Crystal	Symmetry	Functional	Theoretical E$_g$ [eV]	experimental value
Hg$_2$GeSiAs$_4$	I-4	r2SCAN+rVV10	0.00	-
orthorhombic CaTiO$_3$	Pnma	an optimally tuned hybrid	4.28	band gap = 3.49 eV (perovskite, commercial sample)
MgCd4Te5	I-4m2	DFT-HSE06	1.85	-
TiV2O4	Fd-3m	DFT-HSE06	1.97	-